Within r2SCAN+D3(BJ)-ATM, Sc₄P₃S (Cmmm) (under biaxial strain of +1.6% in the (100) plane, other dimensions fixed) is found to have a N(E) within ~0.2 eV of EF of 0.218 states/eV per atom, a strain energy Es of 7.368 meV atom⁻¹ and a mean in-plane stress (negative in compression) of 3.893 GPa.
InBN₂ (P-6m2) (fixed GaBN₂ cell) was studied in LAK, where its N(E) within ~0.2 eV of EF equals 0.207 states/eV per atom and its mean Fermi speed equals 3.901 10⁵ m/s.
PtGeO₂ (P4/nmm) was studied in rev-vdW-DF2, where its N(E) within ~0.2 eV of EF equals 0.640 states/eV per atom.
Mn₄GaSn (Cmmm) was studied in r²SCAN, where its N(E) within ~0.2 eV of EF equals 0.922 states/eV per atom.
Ti₄MoIr₃ (I4/mmm) was studied in r²SCAN, where its N(E) within ~0.2 eV of EF equals 0.508 states/eV per atom, its GH equals 79.18 GPa, its VRH Young's modulus equals 213.3 GPa, its elastic stiffness constant C11 equals 364.7 GPa, its elastic stiffness constant C12 equals 164.5 GPa and its elastic stiffness constant C13 equals 155.8 GPa.
Within r2SCAN-L, CuPtO₃ (Cmmm) is found to have a N(E) within ~0.2 eV of EF of 0.524 states/eV per atom.
TiCu₂Ga₅ (I4/mmm) was studied in LDA, where its N(E) within ~0.2 eV of EF equals 0.309 states/eV per atom.
Within AM05, Mn4CoAl5 (P4/mmm) is found to have a N(E) within ~0.2 eV of EF of 0.478 states/eV per atom, an electron spin polarization in an energy window around EF of -29.48 % and a largest atomic spin magnetic moment of 2.218 μB.
Within GGA-PBEsol, WIr₂Co (Ama2) is found to have a N(E) within ~0.2 eV of EF of 0.718 states/eV per atom, an electron spin polarization in an energy window around EF of 0.38 %, a GH of 182.9 GPa, a VRH Young's modulus of 467.8 GPa, a largest atomic spin magnetic moment of 0.226 μB and a ΔE relative to Amm2 of 5.87 meV atom⁻¹.
Within r²SCAN, ZrNi4Zn2Ge (P4/mmm) is found to have a N(E) within ~0.2 eV of EF of 0.544 states/eV per atom, a GH of 48.49 GPa, a VRH Young's modulus of 132.3 GPa, an elastic stiffness constant C11 of 260.8 GPa, an elastic stiffness constant C12 of 79.93 GPa and an elastic stiffness constant C13 of 151.4 GPa.
Within MS-B86bl, Nb₆FeBi₂ (P-62m) is found to have a N(E) within ~0.2 eV of EF of 0.755 states/eV per atom.
Within GGA-PBEsol, Hf₂InC MAX phase (P6₃/mmc) is found to have a N(E) within ~0.2 eV of EF of 0.246 states/eV per atom.
Within GGA-PBEsol, Hf₅Ni₄Ge (P4/mmm) is found to have a N(E) within ~0.2 eV of EF of 0.810 states/eV per atom.
Within r²SCAN, CuSnBi (R-3m) (at 1.5 GPa) (remark: doubtful) is found to have a N(E) within ~0.2 eV of EF of 0.359 states/eV per atom.
Within LDA, Ba2FePbS6 (P4/mmm) is found to have a N(E) within ~0.2 eV of EF of 0.733 states/eV per atom, an electron spin polarization in an energy window around EF of -21.07 % and a largest atomic spin magnetic moment of 2.428 μB.
Mo₃Pd (Pm-3n) was studied in LDA, where its N(E) within ~0.2 eV of EF equals 1.005 states/eV per atom.